## rutile SnO2 in P42/mnm, +2.4% shear strain between [001] and [100]
GGA-PBEsol results
E_strained − E_unstrained: 1.954 meV/atom
shear stress: 2.134 GPa

## orthorhombic Ni5AuSn2 in Amm2, No. 38, uniaxial [010] strain of -3%
PET-OMat-S (machine-learned potential) results
E_strained − E_unstrained: 6.109 meV/atom
σ (uniaxial, tension positive): -4.855 GPa

## orthorhombic HfSn2GeO8 in Pmmm, No. 47, under biaxial strain of +0.8% in the (100) plane
GGA-PBEsol results
E_strained − E_unstrained: 1.492 meV/atom
average of the two in-plane principal stresses (tension taken as positive): 2.534 GPa

## orthorhombic SiGe in Pmma, No. 51, uniaxial [001] strain of +1.2%
Tersoff (force field) results
E_strained − E_unstrained: 1.000 meV/atom
σ (uniaxial, tension positive): 1.260 GPa